Calculated properties

Q: What does rSCAN give for an orthorhombic BaGe5(110) slab in Imma, No. 74 (4.2 Å thick film)?
A: The E_vac − EF is 4.24 eV.

Q: What does PBEsol give for an orthorhombic SnSi7(010) slab in Cmm2, No. 35 (slab thickness 4.8 Å, H-passivated)?
A: The E_surf with the bulk solid and H2 molecules as reference states is 0.377 J/m².

Q: What does PBE give for cubic Ti4FeCo3 in Im-3m, No. 229?
A: The heat of formation is -0.41 eV per atom.

Task: estimate the PBEsol result for a F dopant on an O site (F(O)) (next to 2 Mg and 4 Zn) in orthorhombic MgZnO2 in Pmmn, No. 59 (-2% biaxial strain in the (010) plane, 1/16 doping).
Answer: lattice parameter along the a axis 2.948 angstrom, lattice parameter b 4.407 angstrom, unit-cell edge length c 5.867 angstrom, doped-site bond distance d_avg, averaged over the 6 nearest neighbours 2.214 angstrom and relative variation of the volume per atom 1.965 %